{"compound": "Ta4Nb3C7", "space_group": "#166", "system": "-1% biaxial strain in the (0001) plane", "method": "GGA-PBE", "average volume per atom [Å³ per atom]": 11.1}
{"compound": "MgZnAsI", "space_group": "P3m1", "method": "PBE+D3", "average volume per atom [Å³ per atom]": 29.6}